First-principles data

## triclinic AlNb₈O₃₂Y₇ (No. 1)
r2SCANh results
enthalpy of formation: -3.4 eV per atom

## MgPTe3 (C2/m)
r2SCAN+rVV10 results
enthalpy of formation: -0.4 eV per atom

## orthorhombic InNi₂Y₂ (No. 65)
r2SCAN+rVV10 results
atomic volume: 20 Å3/atom

## tetragonal NbNi₃₁ (No. 139)
r2SCAN meta-GGA results
magnetic moment per atom: 0.7 Bohr magnetons per atom

## monoclinic Hf₂N₃Y (No. 12), (10-1) surface plane
RPBE results
remark: on (10−1), next to Hf and N
RPBE energy barrier for dissociative chemisorption of H₂(g): 0.57 eV
RPBE energy of the H₂ dissociation transition state relative to the gas-phase molecule and clean surface: 0.57 eV
dissociative chemisorption energy of H₂ with fragments on neighbouring sites at the RPBE level: 0.22 eV

## TiNbB2 (Amm2)
r2SCAN+rVV10 results
B0: 247 GPa

## tetragonal Ba₃Ce₂O₇ (No. 139)
r2SCAN meta-GGA results
atomic volume: 18 Å3/atom

## SrZnO2 (Pnma)
r2SCAN meta-GGA results
crystal density: 5.58 g/cm³
energy relative to competing phases: -13 meV/atom
cohesive energy per atom: 4.54 eV per atom

## SrZrO3 (R3m)
r2SCAN+rVV10 results
magnetic moment per atom: 0.0 Bohr magnetons per atom

## rhombohedral CrGeTe₃ (CGT) (No. 148)
rev-vdW-DF2 results
sliding energy barrier: 2.18 meV/Å²
energy barrier for interlayer sliding at the more resistant gap if two exist: 2.18 meV/Å²

## orthorhombic C₄OsSc₃ (No. 71), face: (0 0 1)
DFT (PBEsol) results
γ_(001) for the most stable termination: 1.95 J/m^2
work function of the most stable (001) termination: 2.23 eV

## cubic GaLa₃ (No. 221), (221) surface plane
r2SCAN meta-GGA results
electron work function: 2.8 eV

## tetragonal AsGeHf (No. 129), (001) surface plane
r2SCAN meta-GGA results
electron work function: 5.1 eV

## BaAl(BO3)F2 (P63/m)
an estimate of Ce³⁺'s light (r2SCAN+U ΔSCF and a learned potential's force constants) results
predicted Stokes shift ΔS of the Ce³⁺ activator: 0.28 eV
predicted full width at half maximum of each of the two Ce³⁺ emission sub-bands at 300 K: 208 meV

## triclinic Fe₇InO₃₂P₈ (No. 1)
r2SCAN+U results
atomic volume: 16 Å3/atom

## monoclinic GaO₇Sn₂Tb (No. 14)
r2SCAN+rVV10 results
atomic volume: 13 Å3/atom

## trigonal MgTe₅Zn₄ (No. 156), interstitial Cu (Cuᵢ)
r2SCAN+rVV10 results
volume change on inserting one Cu atom: 16.1 Å^3
net spin moment change of the simulation cell after inserting one copper atom: 0.00 μ_B

## hexagonal BaIn₆O₁₂Sr₂ (No. 174), (11-20) surface plane
r2SCAN meta-GGA results
remark: may be polar
E_surf: 1.7 J/m^2

## monoclinic NbW₄ (No. 12), (40-1) surface plane
the study of adsorption in HSE06 (starting from r2SCAN's structures) results
E_ads of CO (HSE06): -2.537 eV

## MgZr2Cu (P4mm), (001) surface
r2SCAN meta-GGA results
fluorine adsorption energy calculated with the r²SCAN functional: -2.285 eV

## Cu8Si (I4/mmm), interstitial He
r2SCAN meta-GGA results
interstitial helium binding energy: -3.97 eV
volume change on inserting one He atom: 11.6 Å^3
net spin moment change of the simulation cell after inserting one helium atom: 0.00 μ_B

## orthorhombic Mg₂O₅Te (No. 63)
HSE06 hybrid DFT results
atomic volume: 12 Å3/atom

## LuYO3 (P63/mmc)
r2SCAN0 results
theoretical bandgap: 5.9 eV

## C1b MnPtSb, double counting: fixed, kelvin: 600
r2SCAN+DMFT at 600 K with a fixed double counting, paramagnetic results
DMFT gap in the paramagnetic phase: 0.0 eV
largest persistent on-site moment along one axis in the paramagnetic DMFT solution: 3.99 μ_B
maximum root-mean-square z component of the instantaneous local moment in DMFT: 4.08 μ_B